## the gas-phase reaction Pt(MeCp)Me3 + H2 → Pt(MeCp)HMe2 + CH4
r2SCAN-D4//PBE0-D3(BJ) results
remark: not checked against measurements; oxidative addition wasn't searched
ΔH‡ (298 K), one step, relative to separated reactants: 151.9 kJ mol⁻¹

## abstraction AlH(CH3)2(g) + CH3(g) → Al(CH3)2(g) + CH4(g)
ωB97M-V//ωB97X-D3(BJ) results
remark: this method missed its lab check on activation energies
enthalpy barrier at 298 K with respect to the free reactants on the doublet potential energy surface: 9.4 kJ mol⁻¹